Computed values

SnO2 in the amorphous state, reaction Sn-O + HCl → Sn-Cl + H-O of one molecule with one Sn-O bond, at one 2.05 Å bond picked as typical, with the attacked Sn bonded to 6 O, and the leaving O to 3 Sn at angles of 102° and 130° to the bond, in the product
functional: r2SCAN+rVV10
remark: a learned potential made the glass; other bonds change too; the molecule falls apart with no barrier
distance from the attacked Sn to the leaving O: 3.08 Å
distance from the attacked Sn to the molecule's Cl: 2.52 Å
distance from the molecule's Cl to the transferred H: 3.04 Å
distance from the leaving O to the transferred H: 1.02 Å

amorphous ZnSnO3, reaction Sn-O + NH3 → Sn-NH2 + H-O of one molecule with one Sn-O bond, at one 2.03 Å bond picked as typical, with the attacked Sn bonded to 6 O, and the leaving O to 1 Zn and 2 Sn at angles of 106° and 128° to the bond, with the molecule beside it, before it reacts
functional: r2SCAN+rVV10
remark: a learned potential made the glass; other bonds change too
distance from the attacked Sn to the leaving O: 2.08 Å
distance from the attacked Sn to the molecule's N: 3.25 Å
distance from the molecule's N to the transferred H: 1.03 Å
distance from the leaving O to the transferred H: 2.58 Å